Formula; Space group; System; Theory; Remark; Result
LuNbO4; P-4m2; -; HSE06; -; calculated band-gap energy 3.06 eV
BaSeTe; Fmmm, #69; under biaxial strain of +1% in the (010) plane, other dimensions fixed; vdW-DF; -; "ΔE vs. the undeformed cell 1.915 meV atom⁻¹; average in-plane stress (tensile positive) 0.782 GPa"
rock-salt CSi; -; under uniaxial strain of +2.4% in the [111] direction; revPBE; -; "density of states within about 0.2 eV of the Fermi energy 0.156 states/eV per atom; ⟨vF⟩ 5.381 10⁵ m/s"
Hf2ZrTaSe8; P2/m; +0.5% uniaxial strain along [010]; r2SCAN+D3(BJ); doubtful; density of states within about 0.4 eV of the Fermi energy 0.243 states/eV per atom
As6Ge2Ni3Si3; I-43m, #217; -; PBE; -; max. atomic spin moment ms 0.000 μ_B
In2GaN3; Cm; -1.2% uniaxial strain along [001]; PET-MAD-S 1.6+D3(BJ) (machine-learned potential); -; "ΔE vs. the undeformed cell 1.053 meV atom⁻¹; uniaxial normal stress (compression negative) -2.001 GPa"
MnFe2CoNi8; Pmm2; -; PBEsol; doubtful: it includes the strain energy of another functional's geometry; E_form -0.07 eV per atom
ordered AlAs0.5Sb0.5; R3m, #160; under uniaxial strain of -4.5% in the [0001] direction; PBEsol; -; "lattice parameter a 4.235 Å; unit-cell edge length c 19.65 Å; crystal density 4.093 g/cc; mean nearest-neighbor separation 2.492 Å; minimum first-shell distance around As 2.422 Å; d_max from As to its first coordination shell 2.524 Å"